Calculated properties

- gaseous Ti(NMe2)3(OCH2CF3): PBE0-D3(BJ) Ti-N distance (centre to ligand) 1.883 Å, Ti-O distance (centre to ligand) 1.841 Å, intrinsic atomic orbital charge on the central Ti 1.35 e, Bader charge on the central Ti 2.15 e
- Nb3Ni2Si (Fd-3m), r2SCAN structure: LAK product ρλ of resistivity and mean free path (constant mean free path) 28.7 ×10⁻¹⁶ Ω m²
- bare Ru(0001) surface, reaction Hf(OtBu)4 → C16H35HfO4* + H* (by C-H scission; Hf(OtBu)4 = tetrakis(tert-butoxo)hafnium), 1.57 nm² cell: RPBE//r²SCAN+rVV10 (remark: not checked against measurements) reaction energy (from the separated reactants to the adsorbed products) 2.12 eV
- gas-phase reaction AlH(CH3)2 → Al(CH3) + CH4: r²SCAN+rVV10//PBE0-D3(BJ) (remark: the same calculation in ωB97M-V missed its lab check on main-group barriers) activation enthalpy at 298 K (one step) 287.6 kJ/mol